With rev-vdW-DF2, we obtain for the decomposition of CH₃NH* into CH₂NH* and H* over Ni/Si-terminated NiSi(010) (lattice constants ordered b < a < c) (remark: this method missed its lab check; the barrier may be too low, as DFT didn't follow the whole path) an energy barrier for the surface reaction from the adsorbed initial state of 0.77 eV.
Calculations on the Mo vacancy at the 1/2⟨111⟩ screw dislocation in Mo (Im-3m) (Burgers vector 1/2⟨111⟩, line along ⟨111⟩, one defect per 8.1 Å of line) with GGA-PBEsol (remark: the same calculation in r2SCAN missed its lab check in other metals) yield a binding energy to the dislocation (positive = attractive) of 0.86 eV.
Calculations on SiIN(C(CH₃)(NCH(CH₃)₂))(CH(CH₃)₂) adsorbed on the Si termination of NiSi₂(111) with r2SCAN+rVV10//rev-vdW-DF2 (remark: the same calculation in rev-vdW-DF2 missed its lab check) yield a ΔE_form against gas-phase CH₄, NH₃, SiH₄, HI and H₂ of 5.17 eV.
With r2SCAN-D4//ωB97X-D3(BJ), we obtain for gaseous CoMe(CO)⁺ (quartet, cation of: carbonyl(methyl)cobalt) (remark: the doublet is spin-contaminated, so the true gap may differ much) an electronic spin-state splitting E_doublet − E_quartet of 0.01 eV.
Calculations on a surface Si atom (bonded to 3 O, and to O of the adsorbate; 0.6 Å below the adsorbate-free surface's top heavy atom) beside adsorbed atomic O on hydroxylated α-quartz SiO₂(0001) (9.7 geminal OH/nm²) (surface coverage 0.70 nm⁻²) with r2SCAN+rVV10 (remark: at best metastable, as a reacted form is lower; a bond of the surface opens) yield a length of the shortest silicon–oxygen bond of 1.61 angstrom, a maximum bond distance r_max(Si–O) of 1.63 angstrom and a Si(surface)-O(adsorbate) bond distance of 1.67 angstrom.
With GGA-PBEsol, we obtain for perovskite SrZrO3 with 4 Ca for Sr in 8 formula units (one quasi-random cell, stress-free, space group Pm, pseudocubic axes a ≤ b ≤ c) (remark: not checked against measurements; the perovskite cell's tilts and polarity may come from its cation order; the cell is polar, so this may be a frozen ferroelectric's response; includes local shifts around the defects) a P_ion (formal charges) of 1.8 μC/cm².
With HSE06 ΔSCF on r2SCAN geometries, we obtain for the vacancy–Mg complex (V_{O}–Mg_{Al}) in alpha-aluminium oxide (charge -1, atom: O with 3 Al at 1.81 to 1.92 Å and 1 Mg at 1.96 Å, 2.0 Å from the defect) (remark: such values missed their lab check) an O 1s XPS chemical shift relative to the defect-free host of -0.94 eV.
With TASK on r2SCAN geometries, we obtain for the coherent twin boundary with (111) as the twin plane in C (carbon) (Fd-3m) (3% compressive strain normal to the plane, including the work done against the constant normal stress, periodic repeat of 36 Å) (remark: not checked against measurements) a calculated energy gap E_g of the pristine crystal (no fault) of 4.274 eV.
With PBE0-D3(BJ), we obtain for the gas-phase reaction Zr(OH)3 → Zr(OH)2 + OH (remark: not checked against measurements; a ground state's spin is unsure) a bond-breaking enthalpy at 298 K of 544.6 kJ mol⁻¹ and a ΔS_rxn at 298 K and 1 bar of 121 J/(mol K).
With HSE06 on r2SCAN geometries, we obtain for a Ga atom (bonded to 4 O; 3.60 Å from the defect) at an O vacancy holding one H (charge +1; as H on metal; the missing O was bonded to 1 In and 3 Zn; nearest metals Zn at 1.7 Å, Zn at 1.9 Å, In at 2.2 Å, Zn at 2.5 Å and Ga at 3.6 Å) in amorphous In-Ga-Zn oxide (In:Ga:Zn = 1:1:4) (remark: such values missed their lab check; a learned potential made the glass; the sign means little, as η is near 1) a nuclear quadrupole coupling constant C_Q of ⁷¹Ga of -11.7 MHz.
With PBE0-D3(BJ)//ωB97X-D3(BJ), we obtain for gaseous GaH (name: gallium monohydride) (remark: not checked against measurements; more diffuse functions might bind the anion more) an adiabatic EA of 0.20 eV and a vertical detachment energy of the anion of 0.20 eV.
Calculations on tetragonal (P42/nmc) Hf0.5Zr0.5O2 with Sc on 6.25% of the cation sites and W on 3.12% of the cation sites (stress-free, one quasi-random Zr15Hf14Sc2WO64 cell) with r2SCAN+rVV10 (remark: not checked against measurements) yield a K_VRH of 192 GPa and a Hill shear modulus, G_H of 60 GPa.
Calculations on random substitution of aluminum by tungsten in RuAl (ruthenium monoaluminide) (Pm-3m) (Al-site fraction 6%, overall site fraction 2.8/100) with GGA-PBEsol yield a closest W···W contact of 3.11 angstrom, a minimum W–Al nearest-neighbor distance of 2.91 angstrom, a minimum W–Ru nearest-neighbor distance of 2.53 angstrom, a closest Al···Al contact of 2.93 angstrom, a minimum Al–Ru nearest-neighbor distance of 2.55 angstrom and a closest Ru···Ru contact of 2.95 angstrom.
Calculations on S substituting for one Al atom at a depth of 4.0 Å in Al-terminated Al₃Ti(110) with rev-vdW-DF2 (remark: this method missed its lab check on pure metals) yield an E_sub (S from H₂S(g) − H₂(g), Al to Al(s)) of -0.66 eV.
With r2SCAN+rVV10, we obtain for the reaction Ru(EtCp)2 → C14H17Ru* + H* (by C-H scission; Ru(EtCp)2 = bis(ethylcyclopentadienyl)ruthenium) on bare WC(0001), ending in W (0.88 nm² cell) (remark: this method missed its lab check on barriers; crowded by its periodic images; the adsorbed molecule has a nearly broken bond) an activation barrier relative to the adsorbed state of 0.57 eV.
With RPBE//rev-vdW-DF2, we obtain for adsorbed SiH on the Si-terminated (011) facet of IrSi (axes chosen so that b < a < c) (remark: the same calculation in rev-vdW-DF2 missed its lab check) a formation energy ΔE_f with respect to gaseous SiH₄ and H₂ of -0.72 eV.
With detailed balance with unit sticking on rev-vdW-DF2, we obtain for SiH3OC(CH3)(CHC(CH3)(O)) adsorbed on Co/Si-terminated CoSi(100) (remark: this method missed its lab check on binding energies; a lower, chelated state may have been missed) a common logarithm of the desorption rate coefficient k_des in s⁻¹ at 200 °C of -10.8, a common logarithm of the desorption rate coefficient k_des in s⁻¹ at 300 °C of -5.4 and a common logarithm of the desorption rate coefficient k_des in s⁻¹ at 400 °C of -1.7.
Calculations on the elementary step SiClI₂* → SiClI* + I* on the Si-terminated (011) surface of PtSi (axes b < a < c) with RPBE//rev-vdW-DF2 (remark: a bond is so stretched that an adsorbate may be little more than its pieces; further bonds break past the saddle) yield an energy barrier for the surface reaction from the adsorbed initial state of 0.09 eV.
With optB88-vdW//rev-vdW-DF2, we obtain for the surface reaction cyclo[CH(SiCl)CHCHCHCH]* → cyclo[CH(Si)CHCHCHCH]* + Cl* on a CsCl-type RuSi(110) surface terminated by both Ru and Si (remark: not checked against measurements) a reaction energy with each species adsorbed separately of 0.89 eV.
With B2GP-PLYP-D3(BJ)//ωB97X-D3(BJ), we obtain for the gas-phase dissociative ionization e⁻ + Ni(allyl)2 → Ni(allyl) + allyl⁺ + 2 e⁻ (remark: not checked against measurements) a thermodynamic energy threshold E_thr at 0 K of 11.89 eV.
With r2SCAN+rVV10 with PBEsol's Born charges and ε∞, we obtain for LaAlO₃ crystallized in a perovskite lattice ((001) film at +1% biaxial strain, space group Imma, pseudocubic axes a ≤ b, single domain at 0 K and fixed strain) (remark: not checked against measurements) a minimum eigenvalue of the total (electronic + ionic) dielectric tensor of 24.9, a principal static dielectric constant ε_2 (ε_1 ≤ ε_2 ≤ ε_3) of 26.7 and a static dielectric constant κ along the highest-permittivity principal axis of 30.6.
With r2SCAN+rVV10, we obtain for a C atom (bonded to H, 2 C and Ru; C-C 1.42 to 1.51 Å, C-Ru 2.21 Å; one of 3 alike) of intact adsorbed (benzene)(1,3-cyclohexadiene)ruthenium on Ru(0001), with a quarter layer of O in hcp hollows (2×2) (coverage 0.99 per nm²) a bonded C–H distance of 1.09 angstrom and a height along the surface normal, measured from the adsorbate-free slab's topmost heavy atom of 3.1 angstrom.
With PBEsol + Boltzmann transport with a constant relaxation time, we obtain for LaRhSi₃ (I4mm) (at the r2SCAN equilibrium geometry) (remark: the same calculation in r2SCAN missed its lab check on Hall coefficients for a constant mean free path) an ordinary R_H (B ∥ a, B → 0, 295 K) of 1.15 ×10⁻¹⁰ m³/C, a normal Hall coefficient at 295 K in a weak magnetic field parallel to c (negative for n-type conduction) of 4.80 ×10⁻¹⁰ m³/C and an ordinary ⟨R_H⟩ (295 K, B → 0, orientation average) of 2.37 ×10⁻¹⁰ m³/C.
With rev-vdW-DF2, we obtain for the reaction cod* → cyclo[CCH2CH2CHCHCH2CH2CH]* + H* on Ir(211) (cod: 1,5-cyclooctadiene) (remark: this method missed its lab check) an energy barrier for the surface reaction from the adsorbed initial state of 0.41 eV and an apparent activation energy relative to the gas-phase reactant of -2.85 eV.